## Sr$_{4}$As$_{2}$O (space group #139), Te on the As site, 1 in every 10 substituted
DFT-r2SCAN results
remark: doubtful
total spin moment per cell: 0.146 μ_B
highest spin moment of any atom: 0.003 μ_B

## WCrO$_{6}$ (space group #51)
DFT-PBEsol results
ρ$_{calc}$: 5.053 g/cc
mean distance to the closest neighbouring atom: 1.732 Å
lattice constant a: 7.175 Å
lattice constant b: 3.610 Å
unit-cell edge length c: 8.421 Å
average distance between Cr and its 5 nearest neighbours: 1.757 Å

## MgHg2Te3 (space group I-4m2), (100) surface, 9.2 Å film
DFT-r2SCAN results
mean distance to the closest neighbouring atom: 2.773 Å
extent of the slab's atomic coordinates along the surface normal: 7.537 Å
minimum distance between any two atoms: 2.747 Å

## cubic BaCl2 (space group Fm-3m)
DFT-PBEsol results
formation enthalpy: -2.65 eV atom⁻¹
lab value: BaCl2 (Pnma): formation enthalpy -196.88 kcal/mol

## In$_{2}$Al$_{5}$AsSb$_{6}$ (space group #8)
PET-MAD-S 1.6 (machine-learned potential) results
average volume per atom: 29.9 Å³/atom

## Ga$_{3}$As$_{2}$Sb(010) (space group #44), 6.2 Å thick film
DFT-PBEsol results
mean distance to the closest neighbouring atom: 2.488 Å
extent of the slab's atomic coordinates along the surface normal: 4.581 Å
minimum distance between any two atoms: 2.456 Å

## In$_{3}$Ga$_{3}$P$_{3}$SbAs$_{2}$ (space group #8)
PET-OMAD-S (machine-learned potential) results
B$_{0}$: 59 GPa

## InGa2N3 (space group Imm2)
HSE06@PBE results
calculated E$_{gap}$: 1.62 eV